Task: estimate the HSE06 result for ordered AuBr0.5Cl0.5 (Pmma, No. 51).
Answer: theoretical minimum direct band gap 2.69 eV

Task: estimate the r2SCAN+rVV10 result for Tl2PbF4 (I4/mmm, No. 139).
Answer: theoretical band gap 2.89 eV

Task: estimate the HSE06 result for K2Na2BeP2 (R-3m).
Answer: theoretical minimum direct band gap 1.64 eV

Q: What does r2SCAN give for Sr4Ti5P2O9 (P4/mmm, No. 123)?
A: The max. atomic moment is 0.32 μ_B, the μ_0M is 0.00 T, the spin polarization ratio at the Fermi energy (absolute value) is 0.0 % and the lowest energy among non-FM spin configurations, referenced to FM is -8 meV per magnetic atom.

Q: What does HSE06 give for BaSrPb (Pnma)?
A: The net magnetic moment μ is 0.00 Bohr magnetons per atom.

Q: What does r2SCAN give for RhIrB2 (P-6m2, No. 187)?
A: The 300 K resistivity of 8-nm-wide square nanowires calculated with the r²SCAN functional is 14.1 μΩ-cm.

Task: estimate the r2SCAN result for K2Na2Li2Te5 (Imm2, No. 44).
Answer: atomic volume 31.4 Å³/atom

Q: What does r2SCAN+D4 give for HoOCl (P4/nmm, No. 129)?
A: The mass density is 7.33 g/cc and the decomposition energy ΔE_d (compound minus competing phases) is 13 meV atom⁻¹.